DFT results

Crystal & Space group & Theory & ΔE vs. I4̄2d order [meV/atom] \\
\hline
CuGaSe₂ & Cm, No. 8 & PBE & 63.36 \\